Formula  System  Functional  Au partial atomic charge (IAO) [e]  q_IAO(mal) [e]  Average intrinsic atomic orbital (IAO) charge per coordinated water molecule [e]  net atomic charge of the most positive H from IAO population analysis [e]
aqueous [Au(C3H3O4)(H2O)3]²⁺  square planar, singlet, ligand bound by 1 carboxyl O, protonated at carboxyl O; ligand, in any protonation state: malonate  ωB97M-V/SMD//B3LYP-D4 with no outer waters  1.56  -0.37  0.27  0.476